First-principles data

With r2SCAN, we obtain for a Mg-for-Ni substitution in Ni-Al compound Ni2Al3 (No. 164) (remark: not checked against measurements) a dissolution energy of Mg with elemental bulk Mg and Ni as reference states of 2.71 eV.